Crystal	Symmetry	Theory	Remark	Result	observed
Ta2LiRbO6	Pmm2	PET-MAD-S 1.6 (machine-learned potential)	-	lowest optical phonon at the zone centre (negative if imaginary) 73.63 cm⁻¹	-
hcp cadmium	P63/mmc	GGA-PBEsol	doubtful	lattice constant c 5.496 Å	a = 2.98, c = 5.62 Å (hcp, 298 K)
AlAgTeSe	I212121	GGA-PBEsol	-	formation energy -0.42 eV/atom	-
Ni3Fe2	I4/mmm	r²SCAN	-	formation energy -0.08 eV/atom	-
InAu5	P-62m	GGA-PBEsol	without LO-TO splitting	highest zone-center phonon 151 cm-1	-
Hg2Cs	Imma	HSE	doubtful: it relaxed to a cell whose proportions differ from the given one's by over 8%	formation energy -0.25 eV/atom	-
SrAl2S4	I422	r²SCAN	-	electron effective mass 0.59 m_e	-
BiTl2YSe2S2	P2/m	GGA-PBEsol	doubtful	mean electronic relative permittivity 12.79; long-wavelength refractive index (mean over directions) 3.577	-